First-principles data

We ran PET-OMat-S (machine-learned potential) on IrNiGeSi [Pmn2₁, No. 31] (remark: without LO-TO splitting) and found that its highest optical phonon frequency at Γ is 428 cm-1.
We ran rVV10 on NbOFBr₂ [C2, No. 5] (remark: without LO-TO splitting) and found that its highest optical phonon frequency at Γ is 628 cm-1.